{"formula": "N on O's site near the interface of amorphous HfO2 on amorphous InGa3Zn2O8", "case": "0.6 Å into the amorphous InGa3Zn2O8 from interface 1", "xc": "TASK", "remark": "one site in one model; a metastable level in HSE06; the glass itself may hold the carrier; includes a wider rearrangement of the stack; an unsure charge correction; the same calculation in HSE06 missed its lab check", "Fermi level above the amorphous InGa3Zn2O8 VBM at which charge states +5 and +4 have equal formation energy [eV]": 2.12}
{"formula": "fluorinated monoclinic HfO2(-111), with 18.3 F per nm²", "case": "reaction Hf(OH)* + 3 F* → Hf vacancy + HfF3(OH)(g) at a top Hf atom (originally bonded to 6 F; already out on the surface, 6.3 Å from its lattice site), in a rebuilt form of the surface, 1.31 nm² cell", "xc": "ωB97M-V//r2SCAN+rVV10", "remark": "not checked against measurements; the surface has many rebuilt forms, and lower ones may exist; the surface is metastable, as it has a lower form", "etch product desorption energy [eV]": 2.70}
{"formula": "clean Si(001)-2×1", "case": "band of the scissor of SiH2 bonded to Si (mixed with the scissor of SiH2 bonded to two Si; one mode per cell) at the reacting site after the step Si2H6(g) → Si2H5* + H* (at the two atoms of one dimer (bare Si and bare Si)), 2.4 nm² cell", "xc": "rev-vdW-DF2", "remark": "not checked against measurements; the product may have lower forms", "absolute IR intensity A per cell (E-field perpendicular to the surface) [km/mol]": 1.4}
{"formula": "zinc-blende ZnSe", "case": "phosphorus dopant on a selenium site, charge state -1, free-carrier scattering neglected", "xc": "r2SCAN + T-matrix and Boltzmann transport", "remark": "this method missed its lab check on dopants that give free carriers; the defect's scattering is probably a little low", "κ_lat(300 K) at a defect concentration of 1×10¹⁷ cm⁻³ [W/m·K]": 18.2, "κL at 300 K with 1 × 10¹⁸ defects/cm³ [W/m·K]": 18.2, "lattice thermal conductivity at 300 K for a defect concentration of 1 × 10¹⁹ cm⁻³ [W/m·K]": 17.9, "phonon thermal conductivity at 300 K and a defect density of 1 × 10²⁰ cm⁻³ [W/m·K]": 16.1, "300 K lattice thermal conductivity at a defect density of 1E21 cm-3 [W/m·K]": 10.8}